Computed values

Li₂LaTa₂O₇ (space group I4/mmm, #139), element: Ta by r²SCAN, with a core hole -> average Ta 4f7/2 binding energy (core-hole method) 25.12 eV, range of Ta 4f7/2 core-level binding energies across sites 0.00 eV